First-principles data

At the GGA-PBEsol level, monoclinic MgHg4STeSe3 in Pm, no. 6 shows a volume of 29 Å³/atom.
At the optB86b-vdW level, the (010) surface of Nb5Te in Cmmm (20.6 Å film) (remark: doubtful: it includes the strain energy of another functional's geometry) shows a surface energy of 3.0 J/m2.
At the r²SCAN level, the neutral O_i defect in hexagonal NiCu15 in P-6m2, no. 187 (supercell of 48 atoms, under copper-rich conditions) shows a formation energy of -0.2 eV.
According to r²SCAN, a neutral Ar interstitial in Tl2ZrSe3 in P21/m (24-atom cell) has a computed widest gap near the Fermi level of 0.760 eV and a computed gap between filled and empty levels of 0.760 eV.